hydroxylated α-cristobalite SiO2(101) (single silanols, 4.9 OH/nm²), reaction O-AlEt2* + H2O2 → O-AlEt(OOH)* + C2H6 (co-reactant's ligand exchange; following O-H* + AlEt3 → O-AlEt2* + C2H6; the grafted Al is bonded to one O and one OH of the surface), 1.63 nm² cell | RPBE//r²SCAN+rVV10 (remark: not checked against measurements; includes a rearrangement of the surface) | adsorption energy prior to reaction (negative values indicate binding) -0.49 eV
Ge(100)-(2×1) with 0.5 ML OH and 0.5 ML H, one of each per dimer, every OH on the same side of the dimer row, reaction O-H* + SiH2Cl2 → O-SiH2Cl* + HCl (first ligand exchange), 1.28 nm² cell | RPBE//r²SCAN+rVV10 (remark: not checked against measurements) | adsorption energy prior to reaction, negative for binding 0.39 eV | reaction energy from separated reactants to separated products 0.17 eV | best-site reaction energy including product desorption, from separated reactants to separated products (best of the sites found) 0.17 eV | pre-desorption reaction energy, from separated reactants to adsorbed products 0.29 eV | ΔE_des of the gaseous product -0.12 eV
hydroxylated m-HfO2(001) (7.6 bridging OH nm⁻²), reaction O-Zr(NMe2)3* + H2O → O-Zr(NMe2)2(OH)* + HNMe2 (co-reactant's ligand exchange; following O-H* + Zr(NMe2)4 → O-Zr(NMe2)3* + HNMe2; the grafted Zr is bonded to two O and one OH of the surface), 1.06 nm² cell | RPBE//r²SCAN+rVV10 (remark: not checked against measurements) | adsorption energy prior to reaction (negative values indicate binding) -0.10 eV | reaction energy from separated reactants to separated products -0.44 eV | final-state energy with the by-product desorbed, referenced to the isolated reactants (best site found) -1.74 eV | pre-desorption reaction energy E_rxn (vs. separated reactants) -0.24 eV | energy required to desorb the gaseous product -0.20 eV
clean (10-10) surface of GaN, reaction Ga(CH3)3(g) → Ga(CH3)2* + CH3* (dissociative adsorption; Ga(CH3)2 goes to the N atom and CH3 to the B atom) at two bonded surface atoms (bare B and bare N), 1.32 nm² cell | rev-vdW-DF2//r²SCAN+rVV10 (remark: not checked against measurements) | adsorption energy prior to reaction, negative for binding -1.16 eV | energy of reaction, from isolated reactants to product -0.99 eV
clean GaAs(001)-β2(2×4), reaction CBr4(g) → CBr3* + Br* (dissociative adsorption) at the two atoms of one dimer (bare As and bare As), the dimer is a top one, 2.55 nm² cell | RPBE//r²SCAN+rVV10 (remark: not checked against measurements; the adsorbed state is at another site) | adsorption energy prior to reaction, negative for binding 0.24 eV
AlN(10-10) slab, otherwise clean, reaction NH3(g) + C2H5* → NH2* + C2H6(g) (exchange with a surface group; the molecule's H atom bonds to the surface group's C atom, and the rest of the molecule stays on the surface) at a surface Al atom, a neighbouring N bears H, 1.23 nm² cell | rev-vdW-DF2//r²SCAN+rVV10 (remark: not checked against measurements) | adsorption energy prior to reaction (negative values indicate binding) -1.92 eV | reaction energy from separated reactants to separated products -1.15 eV | pre-desorption reaction energy E_rxn (vs. separated reactants) -1.53 eV | energy required to desorb the gaseous product 0.39 eV
silicon (100) surface in the 2×1 reconstruction with one bromine atom at each end of every dimer, etch step (*Si)2(*SiBr)SiBr + Cl2(g) → (*Si)2SiBrCl + *SiBrCl (Cl2 breaking the Si-Si dimer bond), 1.18 nm² cell | rev-vdW-DF2//r²SCAN+rVV10 (remark: not checked against measurements) | pre-reaction adsorption energy (negative = favorable) -0.21 eV | ΔE_rxn from isolated reactants to product -0.95 eV
α-AlF3(01-12) at the hexacoordinated surface site, ligand transfer F* + Ga(NMe2)3 → NMe2* + GaF(NMe2)2, which hands NMe2 to a top Al atom (originally bonded to 6 F), 1.92 nm² cell | ωB97M-V//r²SCAN+rVV10 (remark: not checked against measurements) | pre-reaction adsorption energy, negative for a bound state -3.46 eV | reaction energy from the separated reactants to the separated products 0.50 eV | energy of the adsorbed product state with respect to the separated reactants -2.37 eV | energy change on desorption of the gaseous product 2.86 eV | energy of reaction from isolated reactants to desorbed products, with the surface in its most stable structure found 0.43 eV
clean In0.5Ga0.5As(110) surface, etch step *Ga + *AsH2 + HCl(g) → *Ga-Cl + AsH3(g) (HCl turning AsH2 into AsH3, with its Cl going to Ga; once the site has reacted with 2 HCl), 1.46 nm² cell | rev-vdW-DF2//r²SCAN+rVV10 (remark: not checked against measurements; the alloy is an ordered stand-in) | pre-reaction adsorption energy (negative = favorable) -0.51 eV | reaction energy from separated reactants to separated products -0.66 eV | energy change on forming the adsorbed products from the separated reactants -0.21 eV
clean (110) surface of GaSb, reaction CCl4(g) → CCl3* + Cl* (dissociative adsorption; CCl3 goes to the Sb atom and Cl to the Ga atom) at two bonded surface atoms (bare Ga and bare Sb), 1.58 nm² cell | rev-vdW-DF2//r²SCAN+rVV10 (remark: not checked against measurements) | adsorption energy prior to reaction, negative for binding -0.36 eV | energy of reaction, from isolated reactants to product -1.88 eV
bare m-ZrO2(001), etch step *Zr + *OH + HBr(g) → *Zr-Br + H2O(g) (HBr turning OH into H2O; once the site has reacted with 1 HBr), 1.07 nm² cell | RPBE//r²SCAN+rVV10 (remark: not checked against measurements; the surface is metastable, as it has a lower form) | pre-reaction adsorption energy (negative = favorable) 0.12 eV
hydroxylated α-Al2O3(0001) surface with 5.1 nm⁻² terminal and 5.1 nm⁻² bridging OH, reaction O-H* + MgCp2 → O-Mg(C5H5)* + CpH (first ligand exchange), 1.37 nm² cell | rev-vdW-DF2//r²SCAN+rVV10 (remark: not checked against measurements; a ligand has slipped in that state; includes a rearrangement of the surface; other bonds change too) | adsorption energy prior to reaction (negative values indicate binding) -1.37 eV
otherwise H-covered 2×1 surface of 3C-SiC(001), reaction NH3(g) → NH2* + H* (dissociative adsorption) at the two atoms of one dimer (bare Si and bare Si), 1.52 nm² cell | RPBE//r²SCAN+rVV10 (remark: not checked against measurements) | adsorption energy prior to reaction, negative for binding -1.09 eV | energy of reaction, from isolated reactants to product -2.66 eV
bare InP(110), etch step XeF2(g) → 2 F (each on 1 In) + Xe (near the surface, with no covalent bond to it) (XeF2 breaking its Xe-F bond), 1.47 nm² cell | HSE06-D3(BJ)//r²SCAN+rVV10 (remark: not checked against measurements) | pre-reaction adsorption energy, negative for a bound state -0.64 eV | reaction energy referenced to the separated reactants -3.69 eV
Si0.5Ge0.5(100)-(2×1):Cl (one Cl per dimer atom), etch step H(g) → H (on the site's neighbour Si), with the surface's Si-Si parted (the first reaction of H• near the Ge-Si back bond of (*Ge)(*Si)(*SiCl)GeCl), near the site: one Si that starts bonded to Si at 2.35, Si at 2.37, Si at 2.38 and Ge at 2.41 Å, 1.22 nm² cell | rev-vdW-DF2//r²SCAN+rVV10 (remark: not checked against measurements; one random arrangement of the alloy) | pre-reaction adsorption energy (negative = favorable) -0.07 eV | ΔE_rxn from isolated reactants to product -1.14 eV
InF3(01-12), ligand transfer F* + SiCl4 → Cl* + SiFCl3, which hands Cl to a top In atom (originally bonded to 6 F; already with 1 Cl in place of as many F), 1.17 nm² cell | rev-vdW-DF2//r²SCAN+rVV10 (remark: not checked against measurements) | pre-reaction adsorption energy, negative for a bound state -0.36 eV | energy of reaction from isolated reactants to desorbed products, with the surface in its most stable structure found -0.52 eV
bare (010) face of alpha-phase MoO3, ligand transfer O* + GeF4 → O-GeF3* + F*, which hands F to a top Mo atom (originally bonded to 6 O), 1.29 nm² cell | RPBE//r²SCAN+rVV10 (remark: not checked against measurements; the slab may be too thin) | pre-reaction adsorption energy, negative for a bound state 0.36 eV | reaction energy referenced to the separated reactants 1.36 eV
hydroxylated bixbyite In2O3(111), with 3.4 bridging OH per nm², reaction O-H* + AlCl3 → O-AlCl2* + HCl (first ligand exchange), 1.78 nm² cell | RPBE//r²SCAN+rVV10 (remark: not checked against measurements) | adsorption energy prior to reaction, negative for binding -1.75 eV | reaction energy from separated reactants to separated products -0.64 eV | best-site reaction energy including product desorption, from separated reactants to separated products (best of the sites found) -1.13 eV | pre-desorption reaction energy, from separated reactants to adsorbed products -0.72 eV | ΔE_des of the gaseous product 0.08 eV
clean TiO2-terminated (001) surface of tetragonal SrTiO3, etch step *TiCl + HCl(g) → *TiCl-Cl + H (on 1 O) (HCl splitting its H-Cl bond; once the site has reacted with 1 HCl), 1.21 nm² cell | RPBE//r²SCAN+rVV10 (remark: not checked against measurements) | pre-reaction adsorption energy, negative for a bound state -0.31 eV
bare Pt(111), reaction N2H4 → NHNH2* + H* (dissociative adsorption), 1.07 nm² cell | RPBE//r²SCAN+rVV10 (remark: not checked against measurements; its electronic state is in doubt) | adsorption energy prior to reaction, negative for binding -0.74 eV | energy of reaction, from isolated reactants to product -0.17 eV | product energy referenced to the separated reactants, at the energetically preferred site found -0.18 eV
amorphous Si3N4 with NH2 and NH surface densities of 4.3 and 4.3 nm⁻², etch step (*N)2Si(OH)2 + H2O(g) → (*N)Si(OH)3 + *NH (H2O breaking the Si-N back bond, with a neighbouring group of the surface as the proton's relay; once the site has reacted with 1 H2O), at the Si that starts bonded to O at 1.65, O at 1.66, N at 1.74 and N at 1.74 Å, whose 1.74 Å bond breaks, 1.16 nm² cell | HSE06-D3(BJ)//r²SCAN+rVV10 (remark: not checked against measurements; one patch of a glass that a learned potential made; one site of one small amorphous model; the surface is metastable, as it has a lower form) | pre-reaction adsorption energy (negative = favorable) -0.70 eV | net energy change from non-interacting reactants to product at the preferred site among those tested -1.38 eV
pristine rutile TiO2(110), etch step *TiCl + HCl(g) → *TiCl-Cl + H (on 1 O) (HCl splitting its H-Cl bond; once the site has reacted with 1 HCl), 1.15 nm² cell | r²SCAN+rVV10 (remark: not checked against measurements; sensitive to the slab's thickness) | pre-reaction adsorption energy, negative for a bound state -0.70 eV
clean InAs(110), reaction H2 → H* + H* (dissociative adsorption), 1.57 nm² cell | r²SCAN+rVV10 (remark: not checked against measurements) | adsorption energy prior to reaction, negative for binding -0.08 eV | energy of reaction, from isolated reactants to product 0.43 eV | product energy referenced to the separated reactants, at the energetically preferred site found 0.07 eV
bare monoclinic WO3(001), etch step HBr(g) → Br (on 1 W) + H (on 1 O) (HBr splitting its H-Br bond, starting over W and O), 1.08 nm² cell | rev-vdW-DF2//r²SCAN+rVV10 (remark: not checked against measurements) | pre-reaction adsorption energy, negative for a bound state -0.52 eV | reaction energy referenced to the separated reactants -0.58 eV